First-principles data

LaGa2Ge2 (I4/mmm) by r2SCAN meta-GGA -> occupation n_4p per Ga atom 2.1, barycentre of the filled part of the Ga 4p band referenced to the Fermi energy -4.21 eV, occupation n_4s per Ge atom 1.4, barycentre of the filled part of the Ge 4s band referenced to the Fermi energy -8.36 eV, occupation n_4p per Ge atom 2.6, barycentre of the filled part of the Ge 4p band referenced to the Fermi energy -3.29 eV
Ca8Rh3Pt2 (Cmmm) by r2SCAN meta-GGA -> occupation n_4d per Rh atom 9.0, barycentre of the filled part of the Rh 4d band referenced to the Fermi energy -1.46 eV, occupation n_5d per Pt atom 9.6, barycentre of the filled part of the Pt 5d band referenced to the Fermi energy -2.81 eV
In5GaS6 (P21/m) by r2SCAN meta-GGA -> occupation n_3p per S atom 4.6, centroid of the occupied S 3p PDOS (E_VBM = 0) -2.94 eV
CaY2ScBi4 (P2/m) by r2SCAN+rVV10 -> occupation n_4d per Y atom 1.9, occupation n_3d per Sc atom 1.7, barycentre of the filled part of the Sc 3d band referenced to the Fermi energy -1.41 eV, occupation n_6s per Bi atom 1.7, barycentre of the filled part of the Bi 6s band referenced to the Fermi energy -10.22 eV, occupation n_6p per Bi atom 4.0
K2PtTe2 (Immm) by r2SCAN+rVV10 -> occupation n_5p per Te atom 4.7, centroid of the occupied Te 5p PDOS (E_VBM = 0) -2.27 eV
Tl2FeP2O6 (C2/m) by r2SCAN+U -> occupation n_3p per P atom 1.5, centroid of the occupied P 3p PDOS (E_VBM = 0) -6.40 eV, occupation n_2p per O atom 5.0, centroid of the occupied O 2p PDOS (E_VBM = 0) -4.07 eV
BaSrAu10 (Pmmm) by r2SCAN meta-GGA -> occupation n_5p per Ba atom 6.0, barycentre of the filled part of the Ba 5p band referenced to the Fermi energy -13.96 eV, occupation n_5d per Au atom 9.8, barycentre of the filled part of the Au 5d band referenced to the Fermi energy -4.61 eV
Co2AlB2 (P4/mbm) by r2SCAN meta-GGA -> occupation n_3d per Co atom 7.9, barycentre of the filled part of the Co 3d band referenced to the Fermi energy -2.79 eV, occupation n_3p per Al atom 2.1, barycentre of the filled part of the Al 3p band referenced to the Fermi energy -6.17 eV, occupation n_2p per B atom 2.7, barycentre of the filled part of the B 2p band referenced to the Fermi energy -5.78 eV
CaLaAgS3 (Pnma) by r2SCAN meta-GGA -> occupation n_4d per Ag atom 9.8, centroid of the occupied Ag 4d PDOS (E_VBM = 0) -3.86 eV, occupation n_5d per La atom 1.8, occupation n_4f per La atom 0.2, centroid of the occupied La 4f PDOS (E_VBM = 0) -1.49 eV, occupation n_3p per S atom 5.0
Sr6Bi3P (P21/c) by r2SCAN+rVV10 -> occupation n_6s per Bi atom 1.8, centroid of the occupied Bi 6s PDOS (E_VBM = 0) -9.55 eV, occupation n_6p per Bi atom 4.9, centroid of the occupied Bi 6p PDOS (E_VBM = 0) -0.93 eV, occupation n_3p per P atom 5.0, centroid of the occupied P 3p PDOS (E_VBM = 0) -1.38 eV
Sc3PdAl3Si2 (P-62m) by r2SCAN meta-GGA -> occupation n_3d per Sc atom 1.9, barycentre of the filled part of the Sc 3d band referenced to the Fermi energy -2.31 eV, occupation n_4d per Pd atom 9.3, barycentre of the filled part of the Pd 4d band referenced to the Fermi energy -4.54 eV, occupation n_3p per Al atom 2.4, barycentre of the filled part of the Al 3p band referenced to the Fermi energy -3.94 eV
La3IrSi2 (Pnma) by r2SCAN meta-GGA -> occupation n_5d per La atom 2.1, barycentre of the filled part of the La 5d band referenced to the Fermi energy -2.12 eV, occupation n_4f per La atom 0.2, barycentre of the filled part of the La 4f band referenced to the Fermi energy -1.58 eV, occupation n_5d per Ir atom 7.9, barycentre of the filled part of the Ir 5d band referenced to the Fermi energy -2.86 eV
Sc4Ag (I4/mmm) by r2SCAN meta-GGA -> occupation n_3d per Sc atom 1.8, barycentre of the filled part of the Sc 3d band referenced to the Fermi energy -1.01 eV, occupation n_4d per Ag atom 9.7, barycentre of the filled part of the Ag 4d band referenced to the Fermi energy -5.37 eV
Sr2CoTaO6 (Fm-3m) by r2SCAN+U -> occupation n_3d per Co atom 7.1, centroid of the occupied Co 3d PDOS (E_VBM = 0) -2.23 eV, occupation n_5d per Ta atom 2.5, centroid of the occupied Ta 5d PDOS (E_VBM = 0) -3.86 eV, occupation n_2p per O atom 5.1, centroid of the occupied O 2p PDOS (E_VBM = 0) -2.43 eV
SrNi2Al5 (Immm) by r2SCAN meta-GGA -> occupation n_3d per Ni atom 8.9, barycentre of the filled part of the Ni 3d band referenced to the Fermi energy -2.28 eV, occupation n_3p per Al atom 2.3, barycentre of the filled part of the Al 3p band referenced to the Fermi energy -3.20 eV
Cs3Pu3SbSe8 (R-3m) by r2SCAN+rVV10 -> occupation n_5p per Cs atom 6.0, barycentre of the filled part of the Cs 5p band referenced to the Fermi energy -9.07 eV, occupation n_6d per Pu atom 2.1, occupation n_5f per Pu atom 5.2, barycentre of the filled part of the Pu 5f band referenced to the Fermi energy -1.25 eV, occupation n_5s per Sb atom 1.9
catangasite (P321) by r2SCAN meta-GGA -> occupation n_4s per Ga atom 0.5, centroid of the occupied Ga 4s PDOS (E_VBM = 0) -5.61 eV, occupation n_4p per Ga atom 0.8, centroid of the occupied Ga 4p PDOS (E_VBM = 0) -3.42 eV, occupation n_5d per Ta atom 2.3, centroid of the occupied Ta 5d PDOS (E_VBM = 0) -3.33 eV
SrIr3Ge2 (P6/mmm) by r2SCAN meta-GGA -> occupation n_5d per Ir atom 8.2, barycentre of the filled part of the Ir 5d band referenced to the Fermi energy -2.76 eV, occupation n_4s per Ge atom 1.4, barycentre of the filled part of the Ge 4s band referenced to the Fermi energy -9.87 eV, occupation n_4p per Ge atom 2.9, barycentre of the filled part of the Ge 4p band referenced to the Fermi energy -4.43 eV
La3Ni4In7 (C2/m) by r2SCAN meta-GGA -> occupation n_5d per La atom 2.3, barycentre of the filled part of the La 5d band referenced to the Fermi energy -2.27 eV, occupation n_4f per La atom 0.2, barycentre of the filled part of the La 4f band referenced to the Fermi energy -1.37 eV, occupation n_3d per Ni atom 8.9, barycentre of the filled part of the Ni 3d band referenced to the Fermi energy -1.56 eV
Sr2AlSnS5 (Cmc21) by r2SCAN meta-GGA -> occupation n_3p per Al atom 1.6, occupation n_5s per Sn atom 1.6, barycentre of the filled part of the Sn 5s band referenced to the Fermi energy -6.48 eV, occupation n_5p per Sn atom 1.8, occupation n_3p per S atom 5.0, barycentre of the filled part of the S 3p band referenced to the Fermi energy -3.17 eV
MgInSn6 (P4/mmm) by r2SCAN meta-GGA -> occupation n_5p per Sn atom 2.5, barycentre of the filled part of the Sn 5p band referenced to the Fermi energy -3.26 eV
ZrTi2Si (Cmcm) by r2SCAN meta-GGA -> occupation n_4d per Zr atom 3.2, barycentre of the filled part of the Zr 4d band referenced to the Fermi energy -1.34 eV, occupation n_3d per Ti atom 2.9, barycentre of the filled part of the Ti 3d band referenced to the Fermi energy -1.14 eV, occupation n_3p per Si atom 3.2, barycentre of the filled part of the Si 3p band referenced to the Fermi energy -2.71 eV
ThNi2Sn2 (P4/nmm) by r2SCAN meta-GGA -> occupation n_5s per Sn atom 1.3, barycentre of the filled part of the Sn 5s band referenced to the Fermi energy -7.98 eV, occupation n_5p per Sn atom 2.9, barycentre of the filled part of the Sn 5p band referenced to the Fermi energy -3.21 eV
C6H4CsNO3 (P21/c) by r2SCAN+rVV10 -> occupation n_5p per Cs atom 6.0, centroid of the occupied Cs 5p PDOS (E_VBM = 0) -6.46 eV, occupation n_2p per C atom 2.5, centroid of the occupied C 2p PDOS (E_VBM = 0) -5.35 eV, occupation n_2p per O atom 4.8, centroid of the occupied O 2p PDOS (E_VBM = 0) -2.74 eV
SrBiMnFeO6 (R3) by r2SCAN+U -> occupation n_3d per Fe atom 5.6, centroid of the occupied Fe 3d PDOS (E_VBM = 0) -5.97 eV, occupation n_2p per O atom 5.1, centroid of the occupied O 2p PDOS (E_VBM = 0) -2.63 eV
Co2GeAs (P21/c) by r2SCAN meta-GGA -> occupation n_4s per As atom 1.6, barycentre of the filled part of the As 4s band referenced to the Fermi energy -12.06 eV, occupation n_4p per As atom 3.5, barycentre of the filled part of the As 4p band referenced to the Fermi energy -4.67 eV
Ra2InO3F (P4/nmm) by r2SCAN meta-GGA -> occupation n_2p per F atom 5.8, centroid of the occupied F 2p PDOS (E_VBM = 0) -3.88 eV
Sr12Pd6In (Im-3) by r2SCAN meta-GGA -> occupation n_4d per Pd atom 9.7, barycentre of the filled part of the Pd 4d band referenced to the Fermi energy -2.79 eV, occupation n_5s per In atom 1.7, barycentre of the filled part of the In 5s band referenced to the Fermi energy -4.96 eV, occupation n_5p per In atom 3.4, barycentre of the filled part of the In 5p band referenced to the Fermi energy -0.91 eV
C10H14B2Cl4N2O4Pt (P-1) by r2SCAN+rVV10 -> occupation n_2p per B atom 1.3, centroid of the occupied B 2p PDOS (E_VBM = 0) -5.39 eV, occupation n_2p per C atom 2.8, centroid of the occupied C 2p PDOS (E_VBM = 0) -5.46 eV, occupation n_2p per O atom 4.9, centroid of the occupied O 2p PDOS (E_VBM = 0) -4.67 eV
IrAsS4 (C2/m) by r2SCAN+rVV10 -> occupation n_5d per Ir atom 7.5, centroid of the occupied Ir 5d PDOS (E_VBM = 0) -3.07 eV, occupation n_4s per As atom 1.6, centroid of the occupied As 4s PDOS (E_VBM = 0) -11.87 eV, occupation n_4p per As atom 2.7, occupation n_3p per S atom 4.4
K3NaAg2Sb2 (Pm) by r2SCAN+rVV10 -> occupation n_5p per Sb atom 4.5, centroid of the occupied Sb 5p PDOS (E_VBM = 0) -1.00 eV
Sc4CoAl3 (P4/mmm) by r2SCAN meta-GGA -> occupation n_3d per Sc atom 2.0, barycentre of the filled part of the Sc 3d band referenced to the Fermi energy -1.80 eV, occupation n_3d per Co atom 7.8, barycentre of the filled part of the Co 3d band referenced to the Fermi energy -2.15 eV, occupation n_3p per Al atom 2.4, barycentre of the filled part of the Al 3p band referenced to the Fermi energy -2.55 eV